DFT results

chalcopyrite ZnSiAs2
functional: r2SCAN
atomic volume: 21 Å³/atom

HfS3 (P21/m), spin polarization neglected
functional: r2SCAN+rVV10
atomic volume: 20 Å³/atom